First-principles data

Task: estimate the scalar-relativistic r2SCAN result for an isolated pair of neutral Ru and Sn atoms (lowest electronic state found, classical scattering by the repulsive part of the potential, Sn striking Ru at rest, by laboratory energy) (remark: not checked against measurements).
Answer: elastic stopping cross section at 217 eV 570 eV Å², elastic stopping cross section at 652 eV 1100 eV Å², elastic stopping cross section at 2175 eV 2040 eV Å² and elastic stopping cross section at 6524 eV 3370 eV Å²

Task: estimate the r2SCAN+rVV10 result for a C atom (bonded to O and Co; one of 3 alike) of gaseous tricarbonyl(nitrosyl)cobalt (Co(CO)3(NO)) (molecule in vacuo).
Answer: internuclear distance of the carbon-oxygen bond 1.14 Å and internuclear distance of the carbon-cobalt bond 1.78 Å

Q: What does r2SCAN-D4//ωB97X-D3(BJ) give for the gas-phase dissociative electron attachment e⁻ + Si(OMe)2(OtBu) → Si(OMe)(OtBu) + OCH3⁻ (remark: not checked against measurements)?
A: The thermochemical threshold at 0 K is 1.54 eV.

Task: estimate the PBE0-D3(BJ) on r2SCAN+rVV10 geometries result for the reaction Si-O + H2O → Si-OH + H-O of one molecule with one Si-O bond in hydrogen-free silicon oxycarbide glass with 9 atomic percent carbon (simulated as Si$_{42}$C$_{10}$O$_{64}$) (site selected as typical, Si–O distance 1.63 Å, first shell of 3 O and 1 C for the attacked Si and 2 Si for the leaving O, Si–O–Si = 139°) (remark: not checked against measurements; the glass is a bond-switching model; other bonds change too).
Answer: initial-state energy (molecule next to the bond) referenced to the free gas and the bare glass 0.54 eV

Task: estimate the rev-vdW-DF2 result for N$_{2}$ on the Si-terminated (111) surface of NiSi$_{2}$ (remark: this method missed its lab check on binding energies).
Answer: harmonic Gibbs free energy of adsorption at 10 Pa and 200 °C 0.77 eV, harmonic Gibbs free energy of adsorption at 10 Pa and 300 °C 0.94 eV and harmonic Gibbs free energy of adsorption at 10 Pa and 400 °C 1.11 eV

Q: What does r2SCAN+rVV10 give for a surface W atom (bonded to 10 W, and to O and C of the adsorbate; level with the adsorbate-free surface's top heavy atom; one of 3 alike) beside the adsorbed product of the step W(CO)6 → W(CO)5* + CO* on clean W(110) (adsorbed at an areal density of 0.88/nm²) (remark: the product may have lower forms)?
A: The shortest W-W bond distance is 2.66 Å, the d$_{max}$(W–W) is 3.32 Å, the W(surface)-O(adsorbate) bond distance is 2.11 Å and the W(surface)-C(adsorbate) bond distance is 2.22 Å.

Task: estimate the ωB97M-V//ωB97X-D3(BJ) result for the gas-phase dissociation Mg(OMe)2⁺ → Mg(OMe)⁺ + OCH3 (remark: not checked against measurements).
Answer: 0 K dissociation energy 2.14 eV

Q: What does r2SCAN+rVV10 give for the etch step (*Si)2Si(OH)2 + H2O(g) → (*Si)Si(OH)3 + *SiH (H2O breaking the Si-Si back bond; once the site has reacted with 1 H2O) on H-terminated Si$_{0.5}$Ge$_{0.5}$(100)-(2×1) with one H per dimer atom (silicon atom with starting bonds of 1.64 and 1.65 Å to oxygen and 2.36 and 2.36 Å to silicon, losing the 2.36 Å bond, 1.22 nm² simulation cell) (remark: one random arrangement of the alloy; so low a frequency is only rough)?
A: The lower bound on the magnitude of the TS imaginary frequency is 87 cm^-1.

Q: What does r²SCAN give for interstitial F at the asymmetric 70° grain boundary (10 -6 -4 1)/(8 -6 -2 -9) in hcp Ru (site ranked 72 of 79 from the most stable by a learned potential, 0.99 solute atoms per nm²) (remark: not checked against measurements; it moved off that site as it relaxed)?
A: The impurity segregation energy from the most stable site in the ruthenium bulk (negative if the impurity is bound) is -1.69 eV.

Task: estimate the optB88-vdW//r2SCAN+rVV10 result for RuO4 adsorbed on a full inhibitor layer of (dimethylamino)trimethylsilane (bound by SiMe3(NMe2) + H* → SiC3H9* + C2H7N; 0.7 per nm²) on model SiOCH: methylated a-SiO$_{2}$, 2.8 Si-CH$_{3}$ nm⁻², 1.4 OH nm⁻² (cell footprint 1.45 nm²) (remark: not checked against measurements; one patch of a glass that a learned potential made; the slab may have a lower form).
Answer: ΔE$_{ads}$ for the molecularly adsorbed state (negative = stable) -0.70 eV

Task: estimate the HSE06 result for H$_{\mathrm{i}}$-Mg$_{\mathrm{Al}}$ in α-alumina [R$\bar{3}$c, no. 167] (charge +1, spin 1/2, about C1 symmetry, nucleus: Al with 6 O at 1.84 to 2.05 Å, 1.99 Å from the atom with the most spin) (remark: this charge is never the stable one).
Answer: ∫(ρ↑ − ρ↓) dV over the atom's Voronoi cell -0.006 electrons, atomic s spin population ρ$_{s}$ (PAW sphere) -0.002 electrons, integrated p spin density inside the atomic PAW sphere -0.003 electrons and d contribution to the site's PAW-sphere spin magnetisation -0.002 electrons

Task: estimate the rev-vdW-DF2 result for CHC(O)O adsorbed on Rh(111).
Answer: net QTAIM charge on the adsorbate -0.69 e, work-function difference between the surface with and without the adsorbate, one adsorbate per 1.01 nm² 0.91 eV and maximum harmonic vibrational wavenumber of the adsorbate 2851 cm^-1

Q: What does ωB97M-V/SMD//B3LYP-D4 give for the third intermediate in the aqueous cleavage of the Si-N bond of Si(NHSiH3)(OSiH3)(OH)-NHSiH3 (a cluster model of silicon oxynitride) by HF2⁻ (3 further explicit waters, etchant at 1 mol/L, associative path; at this point: adduct)?
A: The WBI of the Si–N bond to the leaving group is 0.41, the IAO-derived charge of the silicon center is 1.83 e, the IAO charge on the leaving N is -0.95 e and the Wiberg bond index of the newly formed Si–F bond is 0.47.

Q: What does PBEsol give for a stack of monoclinic HfO2(010) between Mo(110) electrodes (remark: one small model of the interface)?
A: The sheet density of Bader electrons gained by the electrode is -1.91 per nm².

Q: What does a collision-limit estimate on CCSD(T)//PBE0-D3(BJ) give for the gas-phase reaction GaH3(OH2) → GaH3 + H2O (remark: not checked against measurements)?
A: The log10 of the upper limit to the high-pressure-limit rate constant (s⁻¹) at 200 °C is 10.6, the log10 of the upper limit to the high-pressure-limit rate constant (s⁻¹) at 300 °C is 11.4 and the log10 of the upper limit to the high-pressure-limit rate constant (s⁻¹) at 400 °C is 12.0.

Q: What does DD-RSH-CAM give for Sn on Ti's site in rutile TiO2 [P42/mnm]?
A: The closest tin–oxygen distance, charge state +2 is 1.93 Å, the tin displacement from the lattice site in the +2 charge state is 0.29 Å, the closest tin–oxygen distance, charge state +1 is 2.00 Å, the tin displacement from the lattice site in the +1 charge state is 0.09 Å, the closest tin–oxygen distance, charge state 0 is 2.03 Å and the tin displacement from the lattice site in the 0 charge state is 0.00 Å.

Q: What does r2SCAN + a Boltzmann size-effect model give for NbS [P-6m2] (averaged over orientations, single crystal with fully diffuse surfaces) (remark: not checked against measurements; its bulk resistivity comes from a calculation that missed its lab check)?
A: The resistivity at 295 K for a film thickness of 5 nm is 28.2 μΩ cm, the resistivity at 295 K for a film thickness of 10 nm is 23.8 μΩ cm, the resistivity at 295 K for a film thickness of 20 nm is 21.7 μΩ cm and the resistivity at 295 K for a film thickness of 50 nm is 20.5 μΩ cm.

Q: What does r2SCAN+rVV10 give for B1 MgO with 2 substitutional Be on the Mg sublattice per 16-formula-unit supercell (single SQS, (001) film coherently strained to VN, space group P1) (remark: not checked against measurements)?
A: The effective number of neighbours coordinating magnesium is 5.9, the largest magnesium shift from the ideal position is 0.11 Å and the largest oxygen shift from the ideal position is 0.18 Å.

Q: What does HSE06 ΔSCF on r2SCAN+rVV10 geometries give for a Cl atom (in Cl4Ta; bonded to Ta, and to Hf of the surface; Cl-Ta 2.44 Å, Cl-surface Hf 2.81 Å) of the adsorbed product of the step O-H* + TaCl5 → O-TaCl4* + HCl on hydroxylated ($\bar{1}$11) surface of monoclinic HfO$_{2}$ with 2.3 terminal and 2.3 bridging OH groups per nm² (adsorbed at an areal density of 0.76/nm²) (remark: not checked against measurements; the product may have lower forms)?
A: The Cl 2p3/2 binding energy shift relative to the average over inequivalent Cl atoms bonded to Ta in gas-phase TaCl$_{5}$ is -2.23 eV.

Q: What does B2GP-PLYP-D3(BJ)//ωB97X-D3(BJ) give for the gas-phase dissociative electron attachment e⁻ + Cu(hfac)(vtms) → Cu(hfac)⁻ + SiMe3(vinyl) (hfac: hexafluoroacetylacetonato, vtms: vinyltrimethylsilane) (remark: not checked against measurements)?
A: The thermochemical threshold at 0 K is 0.52 eV.

Task: estimate the optB88-vdW//rev-vdW-DF2 result for Al(N(CH3)2)(EtCp) adsorbed on Al/Co-terminated CoAl(110) (remark: the same calculation in rev-vdW-DF2 missed its lab check).
Answer: formation energy relative to Al(s), CH$_{4}$(g), NH$_{3}$(g) and H$_{2}$(g) 5.71 eV

Task: estimate the ωB97X-D3(BJ) result for gaseous WCl5(OH)⁺ (doublet, cation of: pentachloro(hydroxo)tungsten).
Answer: shortest centre–ligand W–Cl bond distance 2.194 Å, longest W–Cl distance from the central atom to a ligand 2.442 Å, interatomic distance d(W-O) 1.810 Å, smallest angle between two W–Cl bonds at the same W atom 63 °, widest angle at tungsten between two W–Cl bonds 158 ° and smallest Cl–W–O bond angle 84 °

Q: What does RPBE//rev-vdW-DF2 give for decomposition of surface-bound SiCl$_{3}$CH$_{3}$ to CH$_{3}$* and SiCl$_{3}$* on Ru/Si-terminated CsCl-type RuSi (110) (remark: not checked against measurements)?
A: The Δ$_{r}$E for separately adsorbed species is -0.16 eV.

Task: estimate the CCSD(T)//ωB97X-D3(BJ) result for the gas-phase dissociative ionization e⁻ + SnH3Me → SnH2Me + H⁺ + 2 e⁻ (remark: not checked against measurements).
Answer: thermochemical threshold at 0 K 16.84 eV

Q: What does PBE0-D3(BJ) give for the gas-phase reaction Si(NHtBu)(NMe2)3 → Si(NMe2)3 + NHtBu?
A: The Si-N internuclear distance to the outgoing ligand in the undissociated reactant is 1.716 Å, the Σ(Wiberg-Mayer bond orders) to the leaving ligand is 0.84, the relaxed bond force constant k$_{relaxed}$ for the bond that dissociates is 418 N/m, the atoms-in-molecules (AIM) charge on the leaving ligand in the reactant is -0.77 e and the D$_{e}$ (frozen fragment geometries) is 453 kJ mol⁻¹.

Task: estimate the r2SCAN-D4//ωB97X-D3(BJ) result for the gas-phase dissociative electron attachment e⁻ + ZrCl(NH2) → ZrCl + NH2⁻ (remark: not checked against measurements; a ground state's spin is unsure).
Answer: thermochemical threshold at 0 K 3.74 eV

Q: What does r²SCAN give for an O vacancy near the interface of Si4O5N2 on Si(001) (4.7 Å into the amorphous Si4O5N2 from interface 1, total charge 0, reaction: among the atoms of Si-Si + a free H atom, a step that forms Si-H) (remark: one path at one site in one model; the start was held apart, and is no minimum; not checked against measurements)?
A: The reaction energy, ΔE is -3.01 eV.

Task: estimate the B2GP-PLYP-D3(BJ)//ωB97X-D3(BJ) result for the gas-phase ion-pair formation e⁻ + WHF3 → WF3⁺ + H⁻ + e⁻ (remark: not checked against measurements; a ground state's spin is unsure).
Answer: thermochemical threshold at 0 K 10.72 eV

Q: What does HSE06 on r2SCAN+rVV10 geometries give for wurtzite Al$_{0.67}$Sc$_{0.33}$N with 4.17% Gd on the cation sublattice (fully relaxed, one Al$_{30}$Sc$_{16}$Gd$_{2}$N$_{48}$ SQS, lowest unconstrained polarization switching pathway found for 48 f.u.) (remark: not checked against measurements)?
A: The ΔE$_{sw}$ (switching barrier) is 60.6 meV per formula unit.

Q: What does rev-vdW-DF2 give for an ordered monolayer of the phosphonic acid C8H19O3P (R-PO(OH)2 → RPO3* + H2, R = octyl) on clean Cu(111) (coverage 5.21 molecules nm⁻², 2 per surface cell) (remark: not checked against measurements; includes a rearrangement of the surface)?
A: The energy of reaction per attached molecule starting from the unfunctionalised substrate and the gas (negative if downhill) is -1.01 eV and the area-normalized reaction energy with respect to the uncoated substrate and the vapor (negative values favorable) is -5.3 eV/nm².

Task: estimate the r2SCAN molecular dynamics result for one impact of a neutral 56 eV Ar atom on graphite(0001) (incident along the normal, aimed at a point 0.1 Å from the highest C atom, on a line that passes 0.10 Å from C at the top and 1.36 Å from C at the top, slab at 0 K, depths below the host's highest atom, negative above it) (remark: the total energy wasn't well conserved; one trajectory, not a mean).
Answer: slab kinetic energy at 31.7 fs 19.17 eV, slab kinetic energy at 70 fs 13.50 eV, slab kinetic energy at 90.1 fs 12.07 eV, slab kinetic energy at 104.1 fs 10.88 eV, slab kinetic energy at 117.2 fs 14.03 eV and slab kinetic energy at 130.4 fs 14.03 eV

Task: estimate the r2SCAN+rVV10 result for wurtzite ZnS with 8.33% Mg on the cation sublattice (σ = 0, single SQS configuration, Zn$_{44}$Mg$_{4}$S$_{48}$).
Answer: mean atomic charge of Zn from Bader analysis 0.97 e, mean atomic charge of Mg from Bader analysis 1.67 e and mean atomic charge of S from Bader analysis -1.03 e